Simulation summary

| Formula | Space group | System | Functional | Remark | Total (electronic + ionic) dielectric constant |
|---|---|---|---|---|---|
| Li2Ta3Nb3O16 | C2 | - | DFT (r2SCAN) | - | 28.5 |
| ordered Si0.5Ge2.5P4 | Cc | - | DFT (PBEsol) | doubtful | 22.4 |
| YSc2InN4 | I-4m2 | - | DFT (PBEsol) | doubtful | 73.7 |
| SnSr3Se4 | Cmmm | - | DFT (PBEsol) | - | 23.0 |
| ZnK4Sb2 | R-3m | +1% biaxial strain in the (10-10) plane | DFT (PBEsol) | doubtful | 8.9 |
| KBeAs | P-6m2 | - | DFT (PBEsol) | doubtful | 9.8 |
| RbSc2Cl7 | Cmmm | +1.5% biaxial strain in the (001) plane | r²SCAN+D3(BJ) | - | 15.3 |
| Cu3TaSe3Te | R3m | - | DFT (PBEsol) | - | 8.4 |